Simulation summary

TASK gives a C vacancy near the interface of SiO2 on the polar faces of 4H-SiC (model 3) (3.8 Å into the 4H-SiC from interface 1, the Si face, (0001), of 4H-SiC against SiO2, at a site bonded to 4 Si) (remark: one site in one model; the same calculation in HSE06 missed its lab check) a U_eff (q = +1) of 0.18 eV, a U_eff (q = 0) of 1.26 eV and a U_eff (q = -1) of -0.07 eV.